First-principles data

When rhombohedral OPYZn (space group No. 166) is calculated with r2SCAN, the formation energy is -2.09 eV atom⁻¹.
When rhombohedral FKO6Te3 (space group No. 148) is calculated with r2SCAN+rVV10, the formation energy is -1.47 eV atom⁻¹.
When CaAl2O(BO3)2 (space group R-3c) is calculated with r2SCANh, the formation energy is -3.10 eV atom⁻¹.
When LiFe3Ni12 (space group Im-3m) is calculated with r2SCAN, the formation energy is -0.10 eV atom⁻¹.